Simulation summary

Formula, Symmetry, Case, Theory, Remark, Isotropic ⁷⁵As hyperfine coupling a [MHz], Axial ⁷⁵As hyperfine coupling b (A∥ = a + 2b) [MHz]
zinc-blende GaAs, F-43m, "vacancy of Ga next to interstitial H, charge -1, spin 1/2, about Cs symmetry, nucleus: As with 4 Ga at 2.45 to 2.47 Å, 4.14 Å from the atom with the most spin, mean of 2 alike", DD-PBE0 on HSE06 geometries, probably depends on the cell's size; the isotropic part lacks core polarization, 5.45, 10.1
hexagonal gallium nitride, -, "gallium vacancy adjacent to an arsenic-on-nitrogen substitution (V(Ga)–As(N)), charge -2, spin 1/2, about Cs symmetry, nucleus: As with 3 Ga at 2.36 to 2.37 Å, part of the defect and with the most spin", DD-PBE0 on HSE06 geometries, the isotropic part lacks core polarization, 1913, 102
alpha-quartz silica, P3_221, "hydrogen interstitial adjacent to an arsenic-on-silicon substitution (H(i)–As(Si)), charge -1, spin 1/2, about C1 symmetry, nucleus: As with 3 O at 1.87 to 1.98 Å, part of the defect and with the most spin", HSE06 hybrid DFT, this charge is never the stable one; the isotropic part lacks core polarization; in a test radical the isotropic part was over 25% off the all-electron value, 129, 289
diamond cubic silicon, Fd-3m, "platinum on a lattice site adjacent to arsenic on a lattice site (Pt(Si)–As(Si)), charge 0, spin 1/2, about Cs symmetry, nucleus: As with 3 Si at 2.37 to 2.38 Å and 1 Pt at 2.43 Å, part of the defect, 2.43 Å from the atom with the most spin", DD-PBE0 on HSE06 geometries, the isotropic part lacks core polarization, -35.1, -1.52